Q: What does r2SCAN on HSE06 geometries give for N on O's site next to interstitial Cu in alpha-quartz SiO2 (space group P3221) (charge +1, spin 1/2, about C1 symmetry, nucleus: N with 2 Si at 1.68 Å and 1 Cu at 1.82 Å, part of the defect, 1.82 Å from the atom with the most spin) (remark: in a test radical the isotropic part was over 25% off the all-electron value)?
A: The isotropic ¹⁴N hyperfine coupling a is 13.8 MHz and the axial ¹⁴N hyperfine coupling b (A∥ = a + 2b) is 13.8 MHz.

Q: What does HSE06 on r2SCAN geometries give for an O atom (bonded to 3 In; 3.01 Å from the defect) at an O vacancy (charge +2; the missing O was bonded to 3 In; nearest metals In at 2.5 Å, In at 2.7 Å, In at 2.8 Å, In at 2.9 Å and In at 3.6 Å) in amorphous In₂O₃ (remark: such values missed their lab check; a learned potential made the glass)?
A: The quadrupole coupling C_Q of ¹⁷O is 5.54 MHz.

Task: estimate the ωB97M-V/SMD//B3LYP-D4 result for the aqueous cleavage of the Ge-H bond of Ge(SiH3)2(OH)-H (a cluster model of SiGe) by water (3 further explicit waters, in pure water, direct path with no adduct) (remark: this method missed its lab check).
Answer: Gibbs energy of the reactant complex relative to the separated reactants (25 °C) 15.0 kJ/mol, Gibbs energy of the transition state relative to the separated reactants (Ge-O forms, Ge-H breaks and 2 H transfers, 25 °C) 165.7 kJ/mol and Gibbs energy of the product complex relative to the separated reactants (25 °C) 3.8 kJ/mol

Q: What does HSE06 ΔSCF on r2SCAN geometries give for a metal with a share of the trapped electrons at an O vacancy (charge 0) in a-In-Ga-O (cation ratio In:Ga = 1:5) (remark: not checked against measurements; a learned potential made the glass)?
A: The core-level In 3d binding-energy shift (relative to its element's mean in the defect-free film, mean over 4 sites where that is In) is -0.46 eV, the core-level In 3d binding-energy shift (relative to its element's mean in the defect-free film, lowest of 4 sites where that is In) is -0.75 eV, the core-level In 3d binding-energy shift (relative to its element's mean in the defect-free film, highest of 4 sites where that is In) is -0.10 eV and the scatter (1σ) of the core-level In 3d binding-energy shift (over 4 sites where that is In) is 0.27 eV.

Q: What does r2SCAN meta-GGA give for a hydroxyl's H at an O vacancy holding two H (charge +2) in amorphous InGaZnO4 (remark: such values missed their lab check, which had only other elements; a learned potential made the glass; some sites aren't minima in HSE06; some sites include a lasting rearrangement of the glass)?
A: The size of the quadrupole coupling C_Q of ²H (mean over 15 sites) is 0.219 MHz, the size of the quadrupole coupling C_Q of ²H (lowest of 15 sites) is 0.102 MHz, the size of the quadrupole coupling C_Q of ²H (highest of 15 sites) is 0.311 MHz, the scatter (1σ) of the size of the quadrupole coupling C_Q of ²H (over 15 sites) is 0.066 MHz, the size of the quadrupole coupling C_Q of ²H (mean over the 4 sites where its O is bonded to 1 In and 1 Ga) is 0.170 MHz and the size of the quadrupole coupling C_Q of ²H (mean over the 3 sites where its O is bonded to 1 In, 1 Ga and 1 Zn) is 0.247 MHz.

Task: estimate the B2GP-PLYP-D3(BJ)//ωB97X-D3(BJ) result for the gas-phase dissociative ionization e⁻ + MgCl(OSiMe3) → MgCl⁺ + OSiMe3 + 2 e⁻ (remark: not checked against measurements).
Answer: thermochemical threshold energy at 0 K 12.74 eV

Q: What does DFT (PBEsol) give for perovskite SrHfO3 with 1 Al for Hf and 1 Nb for Hf in 8 formula units (lowest arrangement found, stress-free, space group P-1, pseudocubic axes a ≤ b ≤ c, single domain at 0 K and fixed strain) (remark: not checked against measurements)?
A: The permittivity between fields of ±1 MV/cm (along c) is 42.8, the polarization induced by 1 MV/cm (along c) is 3.70 μC/cm² and the energy density stored at 1 MV/cm (along c) is 1.85 J/cm³.

Q: What does DFT (PBEsol) give for Bi₄Cd₃Ba₂ (space group Cmce) (r²SCAN geometry, a < c < b setting) (remark: without dispersion, so weakly bound layers or chains may lie too far apart)?
A: The ballistic conductance per area (across the (001) plane) is 0.154 ×10¹⁵ S/m², the ballistic conductance per area (across the (100) plane) is 0.294 ×10¹⁵ S/m², the ballistic conductance per area (across the (010) plane) is 0.103 ×10¹⁵ S/m², the ballistic conductance per area (across the (110) plane) is 0.277 ×10¹⁵ S/m², the ballistic conductance per area (across the (101) plane) is 0.261 ×10¹⁵ S/m² and the ballistic conductance per area (across the (011) plane) is 0.147 ×10¹⁵ S/m².

Q: What does ωB97X-D3(BJ) give for gaseous MoO2Cl(OEt)⁻ (doublet, anion of: chloro(ethoxo)dioxomolybdenum)?
A: The shortest Mo-O distance (center to ligand) is 1.711 Å, the longest Mo-O distance (center to ligand) is 1.946 Å, the Mo-Cl distance is 2.377 Å, the smallest Cl-Mo-O angle is 92 degrees, the largest Cl-Mo-O angle is 113 degrees and the smallest O-Mo-O angle is 109 degrees.

Task: estimate the CCSD(T)//ωB97X-D3(BJ) result for NH₂⁻ formation from ScBr₂(NH₂) by gas-phase DEA with loss of neutral ScBr₂ (remark: not checked against measurements).
Answer: thermochemical threshold energy at 0 K 3.91 eV

Q: What does r2SCAN+rVV10 with HSE06 band edges give for S-site Cl in 2H-MoS₂ (space group P6₃/mmc) (remark: a charge may not be stable; this method missed its lab check)?
A: The lowest stable charge is -1 e.

Q: What does HSE06 hybrid DFT give for La on Zn's site in zinc-blende ZnSe (space group F-43m)?
A: The distance from the La atom to its nearest neighbour, Se (charge +1) is 2.78 Å and the displacement of the La atom from the lattice site (charge +1) is 0.98 Å.

Q: What does HSE06 hybrid DFT give for a Si interstitial defect in diamond-cubic Ge (space group Fd-3m) (electrically neutral) (remark: from a small supercell, whose images affect the defect strongly)?
A: The distance from Si to Ge (the 5th nearest Ge) is 2.99 Å, the stretching force constant between Si and Ge (the 5th nearest Ge) is 0.9 eV/Å², the distance from Si to Ge (the 6th to 7th nearest Ge) is 3.02 Å and the stretching force constant between Si and Ge (the 6th to 7th nearest Ge) is 0.7 eV/Å².

Q: What does r2SCAN meta-GGA give for a pair of boron and oxygen interstitials in Cu (space group Fm-3m) (periodic simulation cell of 108 sites) (remark: not checked against measurements; the lone B has another site of nearly the same energy; only an order of magnitude, with no vibrational entropy)?
A: The log10 of the equilibrium pairing constant (the pairs' concentration over the product of the lone atoms', all per host atom, in dilute solution at 100 °C) is 3.8 and the log10 of the equilibrium pairing constant (the pairs' concentration over the product of the lone atoms', all per host atom, in dilute solution at 400 °C) is 2.6.

Q: What does r2SCAN-D4//PBE0-D3(BJ) give for the gas-phase reaction MoF5 + SiH4 → MoHF4 + SiH3F (remark: not checked against measurements)?
A: The reaction enthalpy at 298 K is -13.5 kJ/mol.

Q: What does r2SCAN meta-GGA give for an O atom (bonded to 4 In; 2.90 Å from the defect) at interstitial H (charge -1; as a hydroxyl; nearest metals Zn at 2.5 Å, In at 2.6 Å, In at 2.7 Å, In at 3.4 Å and In at 3.6 Å) in amorphous In-Ga-Zn oxide (In:Ga:Zn = 10:1:1) (remark: not checked against measurements; a learned potential made the glass; it may ionize in a larger cell; metals trap two of the electrons, and in HSE06 such forms are almost never as stable as charge +1; includes a lasting rearrangement of the glass; without the cell's charged background, about 0.2 eV higher per unit of positive charge; with the core hole its sign may differ)?
A: The initial-state O 1s binding-energy shift (relative to its element's mean in the defect-free film) is 0.26 eV and the initial-state O 1s binding-energy shift (relative to the same atom without the defect) is 0.04 eV.

Q: What does r2SCAN+rVV10//rev-vdW-DF2 give for the surface reaction CH₃CH₂CH₂CH₃_ads → CH₃CH₂CH₂CH₂_ads + H_ads on single-crystal W(110) (remark: the same calculation in rev-vdW-DF2 missed its lab check)?
A: The activation barrier from the adsorbed reactant is 0.64 eV and the energy of the transition state relative to the gas-phase reactant is 0.04 eV.

Q: What does r2SCAN meta-GGA give for migration of the B_Si–V_Si pair in c-Si (path: the lowest for long-range travel, charge 0) (remark: a rival form or path lies close; this method missed its lab check)?
A: The migration barrier at a hydrostatic volume change of -1.5% is 2.395 eV, the migration barrier at a hydrostatic volume change of +1.5% is 2.562 eV, the migration barrier at +2% biaxial strain in the (001) plane in the most favourable orientation is 2.629 eV, the migration barrier at -1% strain under uniaxial stress along [110] in the most favourable orientation is 2.483 eV and the migration barrier at +1% strain under uniaxial stress along [110] in the most favourable orientation is 2.461 eV.

Task: estimate the r2SCAN meta-GGA result for an In atom (neighbours O at 2.04, 2.07, 2.07, 2.19 and 2.39 Å; nearest metal Ga at 2.89 Å; 4.41 Å from the defect) at an O vacancy holding two H (charge +1; as two H on metals; the missing O was bonded to 2 In, 1 Ga and 1 Zn; nearest metals In at 2.1 Å, In at 2.1 Å, Ga at 2.3 Å, Zn at 2.8 Å and Ga at 3.3 Å) in amorphous multicomponent oxide with In, Ga and Zn cations in a mole ratio of 3:1:2 (remark: a learned potential made the glass; this method's Ga and In couplings were 30 to 70% too small in two measured radicals; the isotropic part lacks core polarization; this form is never the stable one in HSE06).
Answer: isotropic ¹¹⁵In hyperfine coupling 57.2 MHz, principal ¹¹⁵In hyperfine value (smallest in size) 52.3 MHz, principal ¹¹⁵In hyperfine value (middle in size) 52.8 MHz and principal ¹¹⁵In hyperfine value (largest in size) 66.6 MHz

Q: What does rev-vdW-DF2//r2SCAN+rVV10 give for the reaction Ru(tmm)(CO)3 → Ru(tmm)(CO)2* + CO (Ru(tmm)(CO)3 = tricarbonyl(trimethylenemethane)ruthenium) at a full inhibitor layer of acetylacetone (enol) (bound by Hacac + NH2* → C5H7O2* + NH3; 3.4 per nm²), less one molecule per cell, on amorphous Si₃N₄ with 4.3×10¹⁴ cm⁻² NH₂ and 4.3×10¹⁴ cm⁻² NH (lateral cell area: 1.16 nm²) (remark: not checked against measurements; its edge-sharing tetrahedra may be unusually reactive; one patch of a glass that a learned potential made; the slab has a lower form)?
A: The reaction energy (from the separated reactants to the adsorbed products) is 1.35 eV and the reaction energy (from the separated reactants to the separated products) is 1.53 eV.

Task: estimate the rev-vdW-DF2 result for a 3-atom Ni cluster on bare InP(110) (lowest form found, including any reaction with the surface) (remark: the same calculation in r2SCAN+rVV10 missed its lab check; an atom lies within the surface; it reacts with the surface, and a lower structure may well be missing; the program warned about an electronic state).
Answer: binding energy per atom against free atoms (positive if bound) 4.56 eV

Task: estimate the r2SCAN+rVV10 result for a slab model of the orthorhombic Pbcn ZrO₂ (100) surface (free-standing, 6 cation layers) (Miller indices referred to a 5.0 × 5.6 × 5.2 Å cell, under +3% biaxial strain, clean surfaces) (remark: not checked against measurements).
Answer: energy of the equally strained crystal that it was cut from relative to the bulk monoclinic (P21/c) phase without strain 159.0 meV per cation

Q: What does RPBE give for a native Ru interstitial in Al₃Ru₂ (space group I4/mmm) (remark: the same calculation in r2SCAN missed its lab check on diffusion in compounds; a lower path may exist; uses lower magnetic states in which it wasn't relaxed)?
A: The migration barrier (in the basal plane) is 0.29 eV, the activation energy of diffusion, formation plus migration (in the basal plane, stoichiometric crystal at 300 °C) is 6.01 eV, the migration barrier (along c) is 0.30 eV and the activation energy of diffusion, formation plus migration (along c, stoichiometric crystal at 300 °C) is 6.02 eV.

Task: estimate the rev-vdW-DF2//r2SCAN+rVV10 result for the etch step CF4(g) → CF3 (on 3 Mo) + F (on 3 Mo) (CF4 breaking its C-F bond) on bare Mo(110) (1.12 nm² cell) (remark: not checked against measurements).
Answer: activation barrier (from the adsorbed state) 1.04 eV, transition-state energy (relative to the separated reactants) 0.91 eV, reverse barrier 2.85 eV and overall barrier (largest rise from any state to a later one) 1.04 eV

Q: What does DFT (PBEsol) give for brittle cleavage on a (0001) plane containing an interstitial carbon layer in Co (space group P6₃/mmc) (carbon sheet concentration 4.78/nm², equivalent to 1 in every 4 primitive planar cells, neutral supercell, split at an interlayer distance of 1.98 Å)?
A: The traction (at a rigid opening of 2.2 Å) is 4.74 GPa.

Task: estimate the r2SCAN+rVV10 result for a free-standing (011) film of 3 cation layers cut from polar orthorhombic (Pca21) HfO2 (polar axis c, bare, faces named by its polarization as cut) (remark: not checked against measurements; the film left that phase as it relaxed, and what it became depends on the search).
Answer: spacing between cation layers 1 and 2 (counted from the polarization's positive face) 1.767 Å and spacing between cation layers 2 and 3 (counted from the polarization's positive face) 1.559 Å

Q: What does transition-state theory on rev-vdW-DF2//r2SCAN+rVV10 give for the reaction SiMe2(NMe2)2 → C6H17N2Si* + H* (by C-H scission, on the surface's metal atoms; SiMe2(NMe2)2 = bis(dimethylamino)dimethylsilane) on clean TiN(100) (A = 1.16 nm², P = 10 Pa) (remark: this method missed its lab check on sticking probabilities; assumes that the H is carried off; with estimated vibrations)?
A: The log10 of the net rate per site in s⁻¹, ignoring competing reactions (150 °C) is -10.4, the log10 of the net rate per site in s⁻¹, ignoring competing reactions (250 °C) is -9.4, the log10 of the net rate per site in s⁻¹, ignoring competing reactions (350 °C) is -8.8 and the log10 of the net rate per site in s⁻¹, ignoring competing reactions (450 °C) is -8.3.

Q: What does ωB97M-V//ωB97X-D3(BJ) give for the gas-phase dissociation SiPhF3⁻ → SiF3 + Ph⁻ (remark: not checked against measurements; the ion is at best metastable; a dipole-bound anion wouldn't show in this basis)?
A: The dissociation energy at 0 K is 3.61 eV.

Q: What does ωB97X-D3(BJ) give for the transition state of the gas-phase silylation Rh(hfac)(CO)2 + Si2H6 → Rh(SiH3)(CO)2 + SiH3OC(CF3)(CHC(CF3)(O)) (singlet path, step 2 of 2; hfac: hexafluoroacetylacetonate)?
A: The magnitude of the imaginary frequency is 158 cm-1, the Rh-Si distance (additional bond between the two reactants) is 2.41 Å, the Rh-Si Mayer bond order (additional bond between the two reactants) is 0.65 and the total Hirshfeld charge on the first reactant's atoms is 0.07 e.

Task: estimate the r2SCAN on r2SCAN+rVV10 geometries result for an isolated slab with 8 metal-atom layers built from bulk P42/nmc Hf₀.₅Zr₀.₅O₂ in the (112) orientation (1 NH-for-O substitution(s) per 37 Å² surface cell on each side, layer-by-layer Hf/Zr ordering, indices of the 3.6 × 3.6 × 5.2 Å bulk cell) (remark: not checked against measurements).
Answer: energy of the crystal that it was cut from relative to the bulk monoclinic (P21/c) phase 114.1 meV per cation

Q: What does harmonic transition-state theory on rev-vdW-DF2 give for the reaction Ir(MeCp)(cod)* + O* → Ir(cyclo[C(CH2)CHCHCHCH])(cod)* + OH* on Ir(211) (cod: 1,5-cyclooctadiene) (remark: this method missed its lab check on barriers)?
A: The log10 of the forward rate constant in s⁻¹ (200 °C, per site at unit coverages) is -2.0, the log10 of the forward rate constant in s⁻¹ (300 °C, per site at unit coverages) is 0.5, the log10 of the forward rate constant in s⁻¹ (400 °C, per site at unit coverages) is 2.3 and the log10 of the backward rate constant in s⁻¹ (300 °C, per site at unit coverages) is -5.5.

Task: estimate the harmonic transition-state theory on optB88-vdW//rev-vdW-DF2 result for the decomposition of adsorbed MoO(NH₃)Cl₄ to adsorbed MoOCl₄ and NH₃ over the Mo/N-terminated (001) surface of β-Mo₂N (remark: the same calculation in rev-vdW-DF2 missed its lab check on barriers; only an estimate, as no saddle converged; further bonds break past the saddle).
Answer: log10 of the forward rate constant in s⁻¹ (200 °C) 10.3, log10 of the forward rate constant in s⁻¹ (300 °C) 11.1 and log10 of the forward rate constant in s⁻¹ (400 °C) 11.7